Computed values

crystal  space group  system  theory  remark  result  expt.
Zn3Ni7(100) surface  C2/m  12.4 Å slab  HSE06  doubtful: the run may have ended in a false, metastable or unconverged electronic or spin state  electron work function 4.22 eV  -
Bi2MgCa  P4/nmm  -  SevenNet-0 (machine-learned potential)  -  mean atomic volume 30.1 Å³/atom  -
YLa2Mg5(110) surface  I4/mmm  5.2 Å slab  r2SCAN  -  average nearest-neighbor distance ⟨dNN⟩ 3.134 Å; geometric slab thickness excluding atomic radii 3.104 Å; shortest interatomic distance d_min 3.060 Å  -
Al2Ag3La  P6/mmm  lead-on-aluminum substitution, 1 of 12 replaced  PBEsol  -  substitution energy E_sub 1.02 eV  -
Na2FrSbS4  I-42m  -  r2SCAN+rVV10  -  orientationally averaged effective hole mass (harmonic average) 1.386 m0  -
SiAs2  -  neutral Si vacancy (site 1 of 2) in a sheet, 48-atom cell  LDA  -  E_vac − E_CBM 4.63 eV  -
ZnNi2Sc(110) surface  P4/mmm  11.0 Å slab  PBEsol  -  electron work function 4.20 eV  -
lithium aluminum disulfide  I-42d  -  PBEsol  -  unit-cell parameter a 5.581 Å; cell length c 10.14 Å; mass per unit volume 2.063 g/cc; average nearest-neighbor distance ⟨dNN⟩ 2.305 Å; average nearest-neighbor distance around Al (CN = 4) 2.262 Å  -
Pb6YSr  Fm-3m  -  SCAN  doubtful  mixing energy relative to YPb3 and SrPb3 in the Pm-3m structure 1.109 meV/atom  -
Y2MgBaO5(100) surface  Immm  7.5 Å slab  TPSS  -  ionisation energy 4.00 eV  -
Y3Zn11  C2/m  neutral Y interstitial, 28-atom cell  r2SCAN  -  density of electronic states g(E) within roughly 0.4 eV on either side of the Fermi level 0.389 states/eV per atom  -
aluminium nitride  F-43m  manganese-on-aluminum substitution, 1 of 27 replaced  SCAN0  doubtful: differences from other cells or methods may come from unequal k-meshes, smearings or other settings  theoretical largest eigenvalue gap in the neighborhood of the Fermi level 2.044 eV; theoretical highest occupied to lowest unoccupied eigenvalue gap 1.630 eV  undoped AlN (zincblende, F-43m): band gap = 5.34 eV
LiSb3O4Cl2(110) surface  Amm2  7.5 Å slab  r2SCAN  -  E_vac − E_CBM 3.19 eV  -
PdCo5  P-3m1  -  MEAM (force field)  -  lowest zone-center optical phonon frequency (negative if imaginary) 74.39 cm⁻¹  -
SnGa2ZnN4  Pmm2  -  r2SCAN  doubtful: the gap is so narrow that the bands may be inverted  orientationally averaged effective hole mass (harmonic average) 0.819 m0  -
Ta3Mo5  P4/mmm  neutral Mo vacancy (next to 2 Mo and 6 Ta), 32-atom cell, Ta-rich  HSE06  doubtful: it includes the strain energy of another functional's geometry  formation enthalpy 3.80 eV  -